{"compound": "additional Ar atom in a-Ru50Ta50", "system": "in one cell, at the most stable site, with nearby atoms Ru 2.44, Ru 2.67, Ta 2.67, Ru 2.75, Ta 2.75, Ta 2.77 Å away", "method": "r2SCAN", "remark": "a most stable site has a host atom moved to another place, and a lower one may have been missed; a learned potential made the glass", "vibrational frequency ν_min of Ar (lowest of 3 modes, fixed host) [1/cm]": 148, "ν2 of Ar (fixed host, ν1 ≤ ν2 ≤ ν3) [1/cm]": 170, "highest of the three local vibrational mode (LVM) frequencies of Ar in the frozen host [1/cm]": 228}